crystal  system  theory  remark  result
ScF3(100) surface at its five-coordinated site  ligand transfer F* + In(CH3)3 → CH3* + InF(CH3)2, which hands CH3 to a top Sc atom (originally bonded to 5 F), lateral cell area of 1.62 nm²  RPBE//r2SCAN+rVV10  r2SCAN+rVV10 missed its lab check on barriers; no saddle was found; the product has a lower form  intrinsic barrier from the adsorbed state 2.02 eV
BaTiO3 in the perovskite structure with 4 Sr and 4 Hf substituting for Ba and Ti, respectively, per 8 f.u.  single stress-free SQS cell, P1, axes apc ≤ bpc ≤ cpc  GGA-PBEsol  not checked against measurements; the cell is polar, so this may be a frozen ferroelectric's response; includes local shifts around the defects  P_ion (formal charges) 8.8 μC/cm²